First-principles data

| formula | system | theory | remark | Gibbs energy change under standard-state conditions at 25 °C [kJ/mol] |
|---|---|---|---|---|
| aqueous conversion of [Zn(C2H6O2)(H2O)4]²⁺ (octahedral, singlet, ligand bound by 2 alcohol OH, protonated at coordinated alcohol O ×2) to [Zn(C2H6O2)(H2O)5]²⁺ (octahedral, singlet, ligand bound by 1 alcohol OH, protonated at alcohol O and coordinated alcohol O) | balanced by liquid water; ligand, in any protonation state: ethylene glycol | ωB97M-V/SMD//B3LYP-D4 with no outer waters | not checked against measurements | 14.4 |
| aqueous conversion of [Zn(C2H2N3)(H2O)5]⁺ (octahedral, singlet, ligand bound by 1 ring N) to [Zn(C2H3N3)(OH)(H2O)3]⁺ (trigonal bipyramidal, singlet, ligand bound by 1 ring N, protonated at ring N) | balanced by liquid water; ligand, in any protonation state: 1,2,3-triazole | r2SCAN-D4/SMD//B3LYP-D4 with no outer waters | not checked against measurements | 18.8 |
| aqueous conversion of [Ce(HO2)(H2O)6]²⁺ (distorted square antiprismatic, doublet, ligand bound by 1 O and 1 OH, protonated at coordinated O) to [Ce(HO2)(H2O)7]²⁺ (capped square antiprismatic, doublet, ligand bound by 1 O and 1 OH, protonated at coordinated O) | balanced by liquid water; ligand, in any protonation state: peroxide | r2SCAN-D4/SMD//B3LYP-D4 with no outer waters | not checked against measurements; Ce's f orbital was held fixed, which can move it by several kJ/mol | -1.3 |
| aqueous conversion of [NbO(C2O4)(OH)(H2O)2] (octahedral, singlet, ligand bound by 2 carboxyl O) to [NbO(C2O4)(OH)(H2O)3] (pentagonal bipyramidal, singlet, ligand bound by 2 carboxyl O) | balanced by liquid water; ligand, in any protonation state: oxalate | ωB97M-V/SMD//B3LYP-D4 with 12 explicit outer waters and a learned potential's vibrations | not checked against measurements; unsure by about 10 kJ/mol | 10.0 |
| aqueous conversion of [Co(C4H3O6)(H2O)3]⁻ (octahedral, quartet, ligand bound by 1 alcohol O, 1 alcohol OH and 1 carboxyl O, protonated at coordinated alcohol O) to [Co(C4H3O6)(H2O)4]⁻ (octahedral, quartet, ligand bound by 1 alcohol O and 1 alcohol OH, protonated at coordinated alcohol O) | balanced by liquid water; ligand, in any protonation state: L-tartrate | r2SCAN-D4/SMD//B3LYP-D4 with no outer waters | not checked against measurements | 11.0 |
| aqueous conversion of [Hf(HO2)(OH)3(H2O)2] (pentagonal bipyramidal, singlet, ligand bound by 1 O and 1 OH, protonated at coordinated O) to [Hf(O2)(OH)2(H2O)3] (pentagonal bipyramidal, singlet, ligand bound by 2 O) | balanced by liquid water; ligand, in any protonation state: peroxide | ωB97M-V/SMD//B3LYP-D4 with 12 explicit outer waters and a learned potential's vibrations | not checked against measurements; unsure by about 10 kJ/mol | 2.0 |
| the aqueous conversion of [In(C4H3O4)(OH)(H2O)4]⁺ (octahedral, singlet, ligand bound by 1 carboxyl O, protonated at carboxyl O) to [In(C4H3O4)(OH)(H2O)5]⁺ (pentagonal bipyramidal, singlet, ligand bound by 1 carboxyl O, protonated at carboxyl O) | balanced by liquid water; ligand, in any protonation state: maleate | LC-ωPBE-D3(BJ)/SMD//B3LYP-D4 with no outer waters | not checked against measurements | 20.0 |
| the aqueous conversion of [Nb(C6H6O7)(OH)3] (octahedral, singlet, ligand bound by 1 alcohol O and 2 carboxyl O, protonated at carboxyl O ×2) to [Nb(C6H6O7)(OH)3(H2O)] (octahedral, singlet, ligand bound by 1 alcohol O and 1 carboxyl O, protonated at carboxyl O ×2) | balanced by liquid water; ligand, in any protonation state: citrate | ωB97M-V/SMD//B3LYP-D4 with 12 explicit outer waters and a learned potential's vibrations | not checked against measurements; unsure by about 10 kJ/mol | 9.0 |
| aqueous conversion of [Ba(H3SiO4)(H2O)7]⁺ (dodecahedral, singlet, ligand bound by 1 OH, protonated at O ×2 and coordinated O) to [Ba(H3SiO4)(H2O)8]⁺ (capped square antiprismatic, singlet, ligand bound by 1 OH, protonated at O ×2 and coordinated O) | balanced by liquid water; ligand, in any protonation state: silicate | r2SCAN-D4/SMD//B3LYP-D4 with no outer waters | not checked against measurements | 4.3 |
| aqueous conversion of [TaF3(OH)2(H2O)] (octahedral, singlet) to [TaOF3(H2O)2] (octahedral, singlet) | water gained or lost referenced to the liquid | r2SCAN-D4/SMD//B3LYP-D4 with no outer waters | not checked against measurements | 3.9 |
| aqueous conversion of [Cu(C7H6N2)(OH)(H2O)4]⁺ (octahedral, doublet, ligand bound by 1 ring N, protonated at ring N) to [Cu(C7H6N2)(OH)(H2O)3]⁺ (square pyramidal, doublet, ligand bound by 1 ring N, protonated at ring N) | balanced by liquid water; ligand, in any protonation state: benzimidazole | PBE0-D3(BJ)/SMD//B3LYP-D4 with no outer waters | not checked against measurements | -6.7 |
| aqueous conversion of [CoF2(OH)(H2O)3] (octahedral, singlet) to [CoF2(OH)(H2O)3] (octahedral, quintet) | - | ωB97M-V/SMD//B3LYP-D4 with 12 explicit outer waters and a learned potential's vibrations | not checked against measurements; unsure by about 10 kJ/mol | 23.0 |
| the aqueous conversion of [Hf(C3H6NO2)(OH)3(H2O)] (distorted octahedral, singlet, ligand bound by 1 amine N and 1 carboxyl O) to [Hf(C3H7NO2)(OH)4] (trigonal bipyramidal, singlet, ligand bound by 1 carboxyl O, protonated at amine N) | balanced by liquid water; ligand, in any protonation state: β-alaninate | ωB97M-V/SMD//B3LYP-D4 with no outer waters | not checked against measurements | 23.6 |
| the aqueous conversion of [Hg(C6H5N3)(OH)(H2O)2]⁺ (distorted seesaw, singlet, ligand bound by 1 ring N, protonated at ring N) to [Hg(C6H5N3)(OH)(H2O)]⁺ (T-shaped, singlet, ligand bound by 1 ring N, protonated at ring N) | balanced by liquid water; ligand, in any protonation state: benzotriazole | LC-ωPBE-D3(BJ)/SMD//B3LYP-D4 with no outer waters | not checked against measurements | -6.8 |
| aqueous conversion of [Ce(C3H3O4)(OH)(H2O)6]²⁺ (square antiprismatic, singlet, ligand bound by 1 carboxyl O, protonated at carboxyl O) to [Ce(C3H3O4)(OH)(H2O)6]²⁺ (tricapped trigonal prismatic, singlet, ligand bound by 2 carboxyl O, protonated at carboxyl O) | ligand, in any protonation state: malonate | ωB97M-V/SMD//B3LYP-D4 with no outer waters | not checked against measurements | 0.8 |
| aqueous conversion of [NbOCl2(OH)(H2O)2] (distorted octahedral, singlet) to [NbOCl2(OH)(H2O)] (square pyramidal, singlet) | water gained or lost referenced to the liquid | PBE0-D3(BJ)/SMD//B3LYP-D4 with no outer waters | not checked against measurements | 14.3 |